First-principles data

Calculations on KTlCl₂ in P4/mmm with r²SCAN yield an enthalpy of formation of -1.71 eV/atom.

Calculations on SrIrZn₂ in R3̄m with r²SCAN yield an atomic volume of 19.6 A^3/atom.

With GGA-PBE, we obtain for Na2LiTaO4 in P2/c a density of 5.40 g/cm3, a decomposition energy (negative if stable) of -48 meV/atom and a cohesive energy E_c of 5.40 eV/atom.

Calculations on CoO in P6₃/mmc (u: 7.2, double counting: following, kelvin: 600) with PBEsol+DMFT at 600 K with U = 7.2 eV yield a spectral weight on magnetic ions normalised to the total at the poorer edge of the DMFT energy gap, assigned 0 if there is no gap or a broad band sets it of 0.0 %.

When CrSi (P213) is measured, the formation enthalpy is -15 kcal/mol (298 K). Calculations on B20 CrSi with GGA-PBE yield an enthalpy of formation of -0.29 eV/atom.

Calculations on Ca₂FeMoO₆ in R3 with r²SCAN yield a density of 4.72 g/cm3, a decomposition energy (negative if stable) of 32 meV/atom, a cohesive energy E_c of 5.71 eV/atom and a DOS at E_F of 0.19 per eV per atom.

Calculations on NaBeN in Cmce with r²SCAN+rVV10 yield a shear elastic modulus of 41 GPa and a Young's modulus of elasticity of 105 GPa.

With r²SCAN, we obtain for CeRu₂Ge₂ in I4/mmm an enthalpy of formation of -0.72 eV/atom.

With r²SCAN, we obtain for UMn₂Si₂ in I4/mmm a magnetization M of 0.00 μ_B/atom.

With GGA-PBE, we obtain for K2BiIO6 in R-3 a magnetization M of 0.00 μ_B/atom.

Calculations on Cs₂I₃ in P3̄m1 with r²SCAN+rVV10 yield an atomic volume of 59.3 A^3/atom.

With the learned potential PET-OMATPES, at its own relaxed structure and not DFT's, we obtain for Na₂NiO₂ in C2/m a volume after relaxation with a machine-learning potential only of 11.50 A^3/atom, a formation energy ΔE_f predicted by a machine-learned interatomic potential (MLIP) for its own relaxed structure of -1.407 eV/atom and an energy above the hull after geometry optimization with a machine-learning force field alone of 13 meV/atom.

Calculations on CsWIF₆ in R3m with r²SCAN yield a magnetization M of 0.00 μ_B/atom.

With GGA-PBE, we obtain for Mn₃CrF₁₀ in P1̄ a magnetization M of 0.00 μ_B/atom.

With r²SCAN, we obtain for Na₃Fe₂O₆ in C2/m (remark: the magnetic order is undecided) a magnetization M of 0.00 μ_B/atom.

With HSEsol, we obtain for RbScSe₂ in R3̄m a theoretical E_g of 2.20 eV.

Calculations on Co₂Pt₈Ge in P4/mmm with r²SCAN yield an atomic volume of 15.2 A^3/atom.

Calculations on Ca₂CrO₄Cl in Pbcm with r²SCAN+U yield an enthalpy of formation of -2.71 eV/atom.

Calculations on Na₂MnScO₃F in R3m with r²SCAN+U yield an energy gain ΔE of the lowest spin order identified, collinear or noncollinear, vs. the candidate's own order of 15.1 meV per magnetic atom, a frozen-geometry noncollinear (NCL) energy gain of 19.6 meV per magnetic atom, an angle between the closest noncollinear magnetic moments of 120 deg, an energy gain of noncollinear order over the lowest collinear state of 15.1 meV per magnetic atom, an energy gain of noncoplanar order over the lowest coplanar or collinear state of 0.0 meV per magnetic atom and a ΔE = E(FM) − E(lowest order, noncollinear included) of 167 meV per magnetic atom.

With r²SCAN, we obtain for BaPtSe₃ in P6₃/mmc a density of 7.00 g/cm3, a decomposition energy (negative if stable) of 126 meV/atom and a cohesive energy E_c of 4.16 eV/atom.

Calculations on La₂MnGaO₆ in C2/m with r²SCAN+U yield a density of 6.86 g/cm3 and a decomposition energy (negative if stable) of 18 meV/atom.

With r²SCAN+U, we obtain for Rb₂CuNiF₆ in C2 a decomposition energy (negative if stable) of 5 meV/atom.

Calculations on Ba₂MgCoO₆ in Fm3̄m with r²SCAN yield a magnetization M of 0.30 μ_B/atom.

Calculations on MnIr5Zn3Sn in R3m with r²SCAN yield a density of 15.48 g/cm3, a cohesive energy E_c of 4.91 eV/atom and a DOS at E_F of 0.35 per eV per atom.